Simulation summary

With r2SCAN, we obtain for BaLaCu2As2 (P-3m1) a Bader volume averaged over Ba sites of 27.3 Å^3, a Bader volume averaged over La sites of 22.3 Å^3, a Bader volume averaged over Cu sites of 17.6 Å^3 and a Bader volume averaged over As sites of 27.3 Å^3.
With r2SCAN, we obtain for FrRb2Ga9 (I-4m2) a volume per atom of 25.4 Å³ per atom.
Calculations on YPt2Zn2 (P2_1/m) with r2SCAN yield a real part of the relative permittivity at 633 nm of -4.1 and an imaginary dielectric function ε2(633 nm) of 13.
With r2SCAN shifted to the HSE06 gap, we obtain for Sr2As2O7 (C2/m) a lowest photon energy with direct absorption coefficient α_dir ≥ 1 μm⁻¹ of 5.83 eV, a theoretical absorption onset relative to the band gap of 0.29 eV, a lowest photon energy with direct absorption coefficient α_dir ≥ 10 μm⁻¹ of 6.63 eV, a 589 nm absorption coefficient due to k-conserving transitions of 0.00 per μm and a maximum theoretical PV efficiency for a 0.5-micrometer-thick absorber (direct absorption only) of 0.0 %.
With r2SCAN+rVV10, we obtain for CoFeSe4 (P2/m) a Co-3d N(EF) per eV per Co atom of 0.47, a Fe-3d N(EF) per eV per Fe atom of 0.85 and a Se-4p N(EF) per eV per Se atom of 0.34.
Calculations on Ca2Cu17 (R-3m) with r2SCAN yield an electronic DOS at the Fermi energy of 0.31 per eV per atom.
Calculations on K4LaAc3Te8 (R-3m) with r2SCAN+rVV10 yield a shortest La–Te bond length of 3.26 Å, a shortest Ac–Te bond length of 3.33 Å and a shortest K–Te bond length of 3.53 Å.
Calculations on Dy3GaO6 (Cmc21) with r2SCAN yield a 5d orbital population per Dy atom (occupied states) of 1.2, an occupied Dy 5d band centre relative to the VBM of -2.33 eV, a 4s orbital population per Ga atom (occupied states) of 0.5, an occupied Ga 4s band centre relative to the VBM of -5.17 eV, a 4p orbital population per Ga atom (occupied states) of 0.8 and an occupied Ga 4p band centre relative to the VBM of -3.06 eV.
Calculations on SrRu2Al9 (P6/mmm) with r2SCAN yield a principal EFG component Vzz at the Sr site of -1.92 ×10²¹ V/m², an EFG asymmetry parameter η at the Sr site of 0.00, a magnitude of e²qQ/h at the Sr site of 14.2 MHz, a highest zero-field quadrupole resonance frequency of the Sr nuclei of 2.36 MHz, a principal EFG component Vzz at the Ru site of 4.29 ×10²¹ V/m² and an EFG asymmetry parameter η at the Ru site of 0.00.
With r2SCAN+rVV10, we obtain for the 121Sb Mössbauer spectrum of Ba10Sb4O3 (I4/mmm) a ⟨δ⟩ relative to InSb of 1.30 mm/s.
Calculations on C8H8O6Zn (C2/c) with r2SCAN+rVV10 yield an electron effective mass of 4.50 mₑ.
With r2SCAN, we obtain for SrMg3Ag (P21/m) a principal EFG component Vzz at the Sr site of -2.33 ×10²¹ V/m², an EFG asymmetry parameter η at the Sr site of 0.13, a magnitude of e²qQ/h at the Sr site of 17.2 MHz, a highest zero-field quadrupole resonance frequency of the Sr nuclei of 2.86 MHz, a principal EFG component Vzz at the Ag site of 7.47 ×10²¹ V/m² and an EFG asymmetry parameter η at the Ag site of 0.78.
Calculations on PdPt12Zn3 (P4/mmm) with r2SCAN yield an average Pd Bader charge of 0.19 e, an average Pt Bader charge of -0.22 e and an average Zn Bader charge of 0.82 e.
With r2SCAN shifted to the HSE06 gap, we obtain for Na2LiP (P6_3/mmc) a refractive index in the long-wavelength limit of 2.47, a high-frequency dielectric constant of 6.11, an optical constant n at 589 nm of 2.89, a long-wavelength refractive-index anisotropy of 0.099, a birefringence at a wavelength of 589 nm of 0.342 and a lowest photon energy with direct absorption coefficient α_dir ≥ 1 μm⁻¹ of 1.61 eV.
With r2SCAN, we obtain for Mo3RhB3 (Cmcm) a bulk modulus K of 314 GPa.
Calculations on Ba2Ag5Zn5 (Pmmm) with r2SCAN yield an optical absorption per unit volume of a small spherical particle in water between 400 and 700 nm of 25 μm²/μm³ and an optical absorption per unit volume of a small spherical particle in water between 700 and 1350 nm of 3.8 μm²/μm³.